compound	space group	case	functional	result
lithium niobate (LiNbO3)	C2/m, monoclinic	ε = +1.6% along [010], all other strain components zero	LDA	E(ε) − E(0) 1.923 meV per atom; uniaxial tensile stress (negative in compression) 3.404 GPa
Ti4AlN3	P63/mmc, hexagonal	(0001) in-plane biaxial strain of +0.8%	CHGNet 0.3.0 (machine-learned potential)	E(ε) − E(0) 0.932 meV per atom; half-trace of the in-plane stress tensor (compression negative) 1.558 GPa
NaSr2LaTi4O12	P-42m, tetragonal	(001) in-plane biaxial strain of +1.6%, no out-of-plane cell relaxation	GGA-PBE	E(ε) − E(0) 6.605 meV per atom; half-trace of the in-plane stress tensor (compression negative) 5.647 GPa
GaBP2	R3m, rhombohedral	(0001) in-plane biaxial strain of +2%, no out-of-plane cell relaxation	PET-OMAD-S (machine-learned potential)	E(ε) − E(0) 9.520 meV per atom; half-trace of the in-plane stress tensor (compression negative) 4.665 GPa